Compound & System & Theory & Remark & Result \\
\hline
one H$_2$ molecule on suspended, defect-free monolayer MoS$_2$ in the 1H phase & at the top of the permeation barrier & r2SCAN+rVV10 & the gas bonds to the opening on its way, and may stay there; the molecule splits and forms again on the way & distance d$_{CM}$ along the surface normal from the sheet's mid-plane to the centre of mass 0.01 Å; tilt of the molecule's axis away from the membrane normal 42 °; molecular Bader charge -0.09 e; nearest H–Mo distance (H in the molecule, Mo in the sheet) 1.84 Å; intramolecular H-H bond length 1.015 Å; mean outward in-plane relaxation of the nearest atoms around the opening, away from the guest 0.18 Å \\
one N$_2$ molecule on free-standing graphene with an N_4V_2 defect (a divacancy whose 4 rim atoms are N) & split apart and chemisorbed & r2SCAN+rVV10 & one such state, which may not be the lowest & distance d$_{CM}$ along the surface normal from the sheet's mid-plane to the centre of mass 0.49 Å; lateral dist. from CoM to defect center 0.23 Å; Bader charge of the molecule's atoms together -0.14 e; shortest N···N contact distance, guest molecule to sheet 1.24 Å; N-N distance between the molecule's formerly bonded atoms 2.299 Å; maximum displacement d$_{max}$ of any atom in the sheet 0.44 Å \\